DFT results

Q: What does PET-MAD (a learned potential) give for an elementary B diffusion step along Si⁰→Si²⁺→O at the rough interface of SiO₂ with (001)-oriented silicon (entry 56, 2.47 Å Si–Si bond, 160° Si–O–Si angle)?
A: The reaction energy of the hop is -0.107 eV and the Em is 0.932 eV.

Task: estimate the r2SCAN (CP2K, on a learned potential's structure) result for the oxygen atom moving along Si(III)-Si(III)-O at the interface between (001)-oriented silicon and SiO₂ (model B, entry no. 1, Si-Si bond length of 2.26 Å and Si-O-Si bond angle of 123 degrees) under an applied strain of -5.0%.
Answer: reaction energy of the hop 6.40 eV and Em 6.91 eV

Task: estimate the PET-MAD (a learned potential) result for silicon diffusion via Si⁰-Si²⁺-O at the model A SiO₂/Si(001) interface (entry 47, Si-Si bond length 2.36 Å, Si-O-Si bond angle 147°).
Answer: reaction energy of the hop -1.12 eV and Em 0.126 eV